DFT results

| formula | space group | functional | remark | result |
|---|---|---|---|---|
| Sr2Ba2As2O | I4/mmm | PBEsol | - | bulk modulus B 48 GPa |
| ReTe2 | P6_3/mmc | r2SCAN | doubtful: it includes the strain energy of another functional's geometry | formation energy 0.15 eV atom⁻¹ |
| CsHI2 | I4/mcm | r2SCAN | - | reciprocal of the direction-averaged inverse hole effective mass 0.971 m_e |
| VAu3Te4 | P-43m | PBEsol | - | formation energy -0.12 eV atom⁻¹ |